When structurally amorphous Mo₈₀C₂₀ (melt-and-quench method) is calculated with DFT (PBEsol) (remark: a learned potential made the glass), the mass density ρ is 9.63 g cm⁻³.